Calculated properties

hexagonal ordered Si0.5Sn0.5 (space group P-6m2, hexagonal), +0.8% (0001) biaxial strain by GFN1-xTB (tight binding) -> energy relative to the unstrained structure 0.790 meV per atom, average in-plane normal stress (+ tensile, − compressive) 0.627 GPa
ScInZr2C4 (space group Cmmm), on the lattice of ScInZr2N4 by DFT (LDA) -> D(E) averaged from about 0.2 eV below to about 0.2 eV above EF 0.512 states/eV per atom
cubic MgHfAg2 (space group Fm-3m, cubic) by SCAN+rVV10 -> formation energy per atom -0.14 eV per atom
hexagonal BaZn2Sn3 (space group P6/mmm, hexagonal) by DFT (PBEsol) -> formation energy per atom -0.26 eV per atom
triclinic ZnGa2SeSTe2 (space group P1, triclinic), -3% equibiaxial strain in (100), other strain components zero by DFT (r2SCAN) (remark: without LO-TO splitting) -> highest-frequency Γ mode without LO–TO splitting 341 cm^-1
orthorhombic VMo (space group Cmmm, orthorhombic) by DFT (LDA) -> formation energy per atom -0.10 eV per atom
monoclinic ordered CaHf0.5Zr0.5Sb1.5P0.5 (space group Pm, monoclinic) by DFT (r2SCAN) -> crystallographic density Dx 5.888 g/cm³, mean nearest-neighbor separation 2.867 angstrom, length of lattice vector a 7.170 angstrom, b-axis lattice constant 4.094 angstrom, c-axis lattice parameter 7.544 angstrom, interaxial angle β in the conventional cell 108.1 °
trigonal ordered BeCdS1.5Se0.5 (space group P3m1, trigonal) by DFT (PBEsol) -> frequency of the lowest Γ-point optical mode (negative values denote imaginary frequencies) 37.55 cm^-1
rhombohedral TaSe2 (space group R-3m, rhombohedral), shear strain of +2.25% between the [1-100] and [11-20] directions by rVV10 (remark: without LO-TO splitting) -> highest-frequency Γ mode without LO–TO splitting 251 cm^-1
BaCuAs (space group P63/mmc) by PET-OMAD-S (machine-learned potential) -> formation energy per atom -0.75 eV per atom
TaNi (space group P4/nmm), +0.75% biaxial strain in the (001) plane by PET-MAD-S 1.6 (machine-learned potential) (remark: without LO-TO splitting) -> highest-frequency Γ mode without LO–TO splitting 232 cm^-1
tetragonal RuTiAl (space group I4mm, tetragonal) by DFT (PBEsol) -> frequency of the lowest Γ-point optical mode (negative values denote imaginary frequencies) 186.1 cm^-1
rhombohedral LiPbNO (space group R3m, rhombohedral) by DFT (PBEsol) -> volume per atom 14.5 Å^3/atom
tetragonal Mg2ScAl (space group P4/mmm, tetragonal) by rVV10 -> volume per atom 20.5 Å^3/atom
cubic ZrIrP (space group F-43m, cubic) by hybrid DFT (HSE06) -> calculated band gap Eg 1.60 eV
monoclinic GaAlS2Se (space group Cm, monoclinic), under uniaxial strain of -2.4% in the [010] direction by DFT (r2SCAN) -> longest center-to-vertex distance in the S coordination polyhedron 2.331 angstrom, avg. transverse strain εT 0.465 %
NaPtPS4 (space group I4/mcm), at 0.5 GPa by PET-OMAD-S+D3(BJ) (machine-learned potential) -> volume per atom 20.6 Å^3/atom
trigonal CsGeSbCl6 (space group P312, trigonal), at the lattice parameters of CsGeSbBr6 by DFT (PBEsol) (remark: without LO-TO splitting) -> highest-frequency Γ mode without LO–TO splitting 231 cm^-1
rhombohedral ordered TaGe0.75Sn0.25 (space group R3m, rhombohedral) by DFT (PBEsol) -> D(E) averaged from about 0.2 eV below to about 0.2 eV above EF 0.690 states/eV per atom
trigonal Zn3S2Te (space group P3m1, trigonal) by r2SCAN-L -> electron band mass 0.16 mₑ
tetragonal MgBePb2P4 (space group I-4, tetragonal) by hybrid DFT (HSE06) -> calculated band gap Eg 0.86 eV
Y4FeRuNi2 (space group I4/mmm), -1.5% biaxial strain in the (110) plane by MS-B86bl -> D(E) averaged from about 0.2 eV below to about 0.2 eV above EF 0.394 states/eV per atom
trigonal Ni3Co2Cu (space group P-3m1, trigonal) by DFT (r2SCAN) -> total magnetic moment per atom 0.99 Bohr magnetons per atom
cubic YScCuAg (space group F-43m, cubic) by DFT (r2SCAN) -> D(E) averaged from about 0.2 eV below to about 0.2 eV above EF 0.620 states/eV per atom, ⟨vF⟩ 4.977 10⁵ m/s, Drude plasma energy ħω_p averaged over directions 4.853 eV, (ρλ)_avg over directions 11.85 10⁻¹⁶ Ω m²
Ce2O2S (space group P-3m1), on the lattice of Sm2O2S by DFT (PBEsol) (remark: without LO-TO splitting) -> highest-frequency Γ mode without LO–TO splitting 375 cm^-1
tetragonal NbSiAs (space group P4/nmm, tetragonal) by DFT (PBEsol) -> D(E) averaged from about 0.2 eV below to about 0.2 eV above EF 0.197 states/eV per atom, Drude plasma energy ħω_p averaged over directions 2.025 eV, intraband plasma frequency ωp (E ∥ ab) 2.101 eV, (ρλ)_avg over directions 50.43 10⁻¹⁶ Ω m², resistivity–mean free path product in the basal plane 45.90 10⁻¹⁶ Ω m²
tetragonal Cd2GeO4 (space group I-42m, tetragonal) by r2SCAN+D3(BJ)-ATM -> static εr 7.9
Ti2AlN (space group P63/mmc), -1% biaxial strain in the (0001) plane by DFT (PBEsol) (remark: without LO-TO splitting) -> highest-frequency Γ mode without LO–TO splitting 630 cm^-1
KNaZn2Sb2 (space group P-3m1) by hybrid DFT (HSE06) -> calculated band gap Eg 1.45 eV
rhombohedral ordered HgS0.75Te0.25 (space group R3m, rhombohedral) by DFT (PBEsol) -> elastic stiffness coefficient c44 11.51 GPa, Poisson's ratio νH in the Hill approximation 0.380, speed of sound (longitudinal, polycrystalline) 3.047 km s⁻¹, vt (polycrystal) 1.343 km s⁻¹, θD from the mean sound velocity 149.5 K
rhombohedral CdHfO3 (space group R-3, rhombohedral) by hybrid DFT (HSE06) (remark: without LO-TO splitting) -> highest-frequency Γ mode without LO–TO splitting 657 cm^-1
hexagonal Ni3SbSn2 (space group P6/mmm, hexagonal) by DFT (LDA) -> volume per atom 16.4 Å^3/atom